First-principles data

Q: What does r²SCAN+rVV10 give for In-substituted CaTiO3 perovskite (2 In replacing Ti, 1 O vacancy, 8-f.u. cell) (lowest arrangement found, stress-free, space group P1) (remark: not checked against measurements)?
A: The effective number of nearest neighbors around In is 5.4, the maximum displacement of indium atoms from their ideal sites is 0.10 Å, the mean Ti–X distance (X = bonded atom) is 1.938 Å, the d_min of Ti bonds is 1.779 Å, the effective number of nearest neighbors around Ti is 5.5 and the maximum displacement of titanium atoms from their ideal sites is 0.20 Å.